| Formula | Symmetry | Case | Method | Result | experiment |
|---|---|---|---|---|---|
| Pt₂In | No. 194 | P = 20 GPa | r2SCAN meta-GGA | a-axis length 4.438 angstrom; lattice parameter c 5.486 angstrom; mass per unit volume 17.93 g/cm3; average nearest-neighbor distance 2.622 angstrom; average nearest-neighbor distance at the 3-coordinate In site 2.562 angstrom | - |
| high-temperature clinopyroxene LiCrSi₂O₆ | - | ferromagnetic | r2SCAN meta-GGA | a-axis length 9.575 angstrom; b 8.604 angstrom; lattice parameter c 5.286 angstrom; mass per unit volume 3.435 g/cm3; average nearest-neighbor distance 1.688 angstrom; angle β between the conventional lattice vectors a and c 110.4 ° | - |
| TaMo₃N₄ | No. 166 | P = 6 GPa | GGA-PBE | a-axis length 3.075 angstrom; lattice parameter c 29.89 angstrom; mass per unit volume 10.69 g/cm3; average nearest-neighbor distance 2.162 angstrom; shortest Mo nearest-neighbour distance 2.163 angstrom; maximum first-shell Mo–neighbour separation r_max 2.188 angstrom | - |
| Nb2Mo5 | Fmmm | +2% uniaxial strain along [100] | GGA-PBEsol | a-axis length 3.226 angstrom; b 4.479 angstrom; lattice parameter c 31.06 angstrom; mass per unit volume 9.849 g/cm3; average nearest-neighbor distance 2.712 angstrom; shortest Mo nearest-neighbour distance 2.687 angstrom | - |
| rock-salt CaSe | Fm-3m | - | GGA-PBE | a-axis length 5.965 angstrom; mass per unit volume 3.726 g/cm3; average nearest-neighbor distance 2.982 angstrom | a = 5.92 Å (cF8), density 3.8 g/cm³ (cubic, 298 K) |
| WMoN2 | Pmma | +2.4% biaxial strain in the (010) plane | GGA-PBE | a-axis length 5.882 angstrom; b 2.814 angstrom; lattice parameter c 5.069 angstrom; mass per unit volume 12.19 g/cm3; average nearest-neighbor distance 2.208 angstrom; shortest Mo nearest-neighbour distance 2.223 angstrom | - |
| SnSi3O8 | C2/m | +2% uniaxial strain along [010] | GGA-PBE | a-axis length 8.613 angstrom; b 5.820 angstrom; lattice parameter c 4.372 angstrom; mass per unit volume 5.018 g/cm3; average nearest-neighbor distance 1.828 angstrom; shortest Sn nearest-neighbour distance 2.035 angstrom | - |
| CsBrF | No. 139 | +0.75% (001) biaxial strain | GGA-PBEsol | a-axis length 4.311 angstrom; lattice parameter c 19.54 angstrom; mass per unit volume 4.241 g/cm3; average nearest-neighbor distance 2.564 angstrom; shortest F nearest-neighbour distance 2.412 angstrom; maximum first-shell F–neighbour separation r_max 2.412 angstrom | - |